First-principles data

Q: What does r²SCAN give for InFeNb₆ (Pm3̄, cubic)?
A: The largest spin magnetic moment in an atom-centered sphere is 2.68 μB.

Q: What does r²SCAN give for BaAg4Br6 (I-42m)?
A: The r2SCAN band gap before spin-orbit correction is 2.26 eV.

Task: estimate the r²SCAN result for Y4Co2InGe4 (C2/m).
Answer: E_f -0.8 eV/atom

Task: estimate the r²SCAN result for CaY12Co6 (Im-3).
Answer: average volume per atom 26 Å³ per atom

Q: What does r²SCAN give for Ta2Ni9Sn (P4/mmm)?
A: The ħω_p is 1.99 eV, the RMS Fermi velocity is 2.17 ×10⁵ m/s, the λ × ρ0 is 30.3 ×10⁻¹⁶ Ω m², the minimum unscreened plasma frequency is 1.04 eV, the Drude plasma energy (maximum over directions) is 2.32 eV and the resistivity scaling figure of merit ρλ for the best axis is 22.7 ×10⁻¹⁶ Ω m².

Task: estimate the r²SCAN result for In₄RuBa (Pmma, orthorhombic).
Answer: principal EFG component Vzz at the Ba site -6.49 ×10²¹ V/m², ηQ(Ba) 0.71, modulus of the barium nuclear quadrupole coupling e²Qq/h 37.0 MHz, position of the highest-frequency peak in the barium NQR spectrum 20.0 MHz, principal EFG component Vzz at the Ru site 1.73 ×10²¹ V/m² and ηQ(Ru) 0.67

Q: What does r2SCAN+U+rVV10 shifted to the HSE06 gap give for MoSeCl₃ (C2/c, monoclinic)?
A: The calculated absorption threshold measured from the band-gap energy is 0.06 eV, the E_onset (direct absorption, α = 10/μm) is 3.05 eV, the direct contribution to the absorption coefficient at 589 nm is 0.00 per μm and the η_max of an ideal 0.5 μm thick solar cell (direct transitions only) is 8.2 %.

Task: estimate the r²SCAN result for AlPtRhTi (I4̄m2, tetragonal).
Answer: absorptive part of the interband relative permittivity at 0.5 eV 35, absorptive part of the interband relative permittivity at 0.75 eV 29, absorptive part of the interband relative permittivity at 1 eV 28, absorptive part of the interband relative permittivity at 1.25 eV 24, absorptive part of the interband relative permittivity at 1.5 eV 20 and absorptive part of the interband relative permittivity at 2 eV 27

Task: estimate the r²SCAN result for Ag₃Ti₄ (I4/mmm, tetragonal).
Answer: reflectance at 450 nm 64 %, reflectance at 550 nm 62 %, reflectance at 633 nm 61 % and reflectance at 650 nm 62 %

Q: What does r²SCAN give for Ni8AlGe2 (C2/m)?
A: The principal EFG component Vzz at the Al site is -1.14 ×10²¹ V/m², the ηQ(Al) is 0.11, the modulus of the aluminum nuclear quadrupole coupling e²Qq/h is 4.02 MHz, the position of the highest-frequency peak in the aluminum NQR spectrum is 1.20 MHz, the principal EFG component Vzz at the Ge site is 6.57 ×10²¹ V/m² and the ηQ(Ge) is 0.72.

Q: What does r2SCAN+rVV10 give for ULa₂Rb₃Te₆ (C2/m, monoclinic)?
A: The avg. Bader charge (Rb) is 0.78 e, the avg. Bader charge (La) is 1.76 e, the avg. Bader charge (U) is 1.74 e and the avg. Bader charge (Te) is -1.27 e.

Q: What does r²SCAN give for Y2IrAg (Fm-3m)?
A: The avg. Bader charge (Y) is 1.65 e, the avg. Bader charge (Ir) is -2.25 e and the avg. Bader charge (Ag) is -1.05 e.

Task: estimate the r²SCAN result for Cu6GaO8Br (Fm-3m).
Answer: avg. Bader charge (Cu) 1.20 e, avg. Bader charge (Ga) 1.97 e, avg. Bader charge (Br) -0.69 e and avg. Bader charge (O) -1.06 e

Q: What does r²SCAN give for Pd₂RhCa₃ (Cmmm, orthorhombic)?
A: The average volume per atom is 21 Å³ per atom.

Task: estimate the r²SCAN result for TlH₅P₂O₈ (C2/c, monoclinic).
Answer: mean Bader basin volume V_Bader of Tl 32.6 Å³, mean Bader basin volume V_Bader of H 1.3 Å³, mean Bader basin volume V_Bader of P 2.9 Å³ and mean Bader basin volume V_Bader of O 17.5 Å³

Task: estimate the r²SCAN result for Ga₇Mg (Fm3̄m, cubic).
Answer: E_f 0.1 eV/atom

Measurements on P4O10 (amorphous) find an optical gap of 8.6 eV (UV absorption edge).
Q: What does HSE06 give for hexagonal P₄O₁₀?
A: The calculated minimum direct energy gap is 7.74 eV and the calculated band gap with SOC is 7.71 eV.

Task: estimate the r2SCAN+rVV10 result for MgGdKS₃ (P2₁/m, monoclinic).
Answer: conduction-band effective mass 2.40 m_0

Q: What does r2SCAN+rVV10 give for Pm₂NdTl₃S₆ (C2/m, monoclinic)?
A: The centroid of the occupied S 3p PDOS (E_VBM = 0) is -2.43 eV.

Task: estimate the r²SCAN result for Ga₄Pt₃Sr (P4/mmm, tetragonal).
Answer: absorptive part of the interband relative permittivity at 0.5 eV 87, absorptive part of the interband relative permittivity at 0.75 eV 57, absorptive part of the interband relative permittivity at 1 eV 33, absorptive part of the interband relative permittivity at 1.25 eV 22, absorptive part of the interband relative permittivity at 1.5 eV 19 and absorptive part of the interband relative permittivity at 2 eV 11

Q: What does r2SCAN+U give for Al₂MnAsO₈ (Cmmm, orthorhombic)?
A: The volume magnetization μ0M is 0.25 T and the spin polarisation P(EF) is 45 %.

Task: estimate the HSE06 result for PtGeAs (Pbca, orthorhombic).
Answer: calculated minimum direct energy gap 0.37 eV, calculated band gap with SOC 0.36 eV and calculated lowest direct bandgap including spin-orbit interaction 0.36 eV

Task: estimate the r²SCAN result for AuAgLaGe₂ (I4̄m2, tetragonal) (remark: metallic, and in good metals electrons carry most of the heat).
Answer: electron thermal conductivity ke at 300 K (WF law) 34 W/mK, Pugh's ductility index (B/G) 2.11, longitudinal acoustic velocity 4.06 km s⁻¹, shear sound velocity 2.19 km s⁻¹, Debye sound velocity vD 2.44 km s⁻¹, Debye temperature θD 264 K and κph,min 0.62 W/mK

Q: What does r²SCAN give for Ga₂Dy₃ (I4/mcm, tetragonal)?
A: The 5d orbital population per Dy atom (occupied states) is 2.0, the centroid of the occupied Dy 5d PDOS (EF = 0) is -1.58 eV, the 4s orbital population per Ga atom (occupied states) is 1.2, the centroid of the occupied Ga 4s PDOS (EF = 0) is -6.07 eV, the 4p orbital population per Ga atom (occupied states) is 2.5 and the centroid of the occupied Ga 4p PDOS (EF = 0) is -1.47 eV.